[HSEsol] ZrRhNiIn (space group #216): mean density of states in a window of roughly ±0.4 eV centred on EF = 0.596 states/eV per atom
[HSE06] Pd5Cu5B2 (space group #216), neutral vacancy on the Cu sublattice (14-fold site), vs. pure elements, 24 atoms/cell (remark: doubtful: it includes the strain energy of another functional's geometry): formation enthalpy = 1.2 eV
[HSE06] ordered Hf0.5Ti4.5Ge3 (space group #149), substitutional C impurity at the Ge site, 1 of 12 replaced: substitution energy = 2.2 eV
[PBEsol+D3(BJ)] TlGaO2 (space group #46), substitutional Mg impurity at the Tl site, 1 of 8 replaced: M_tot per cell = 1 Bohr magnetons, largest local magnetic moment (spin contribution) = 0.271 Bohr magnetons